Simulation summary

Q: What does AM05 give for Au3Cu2Ag in C2/m (remark: doubtful: it includes the strain energy of another functional's geometry)?
A: The formation energy referenced to the P4/mmm phases of AuCu and AuAg is 30.25 meV/atom.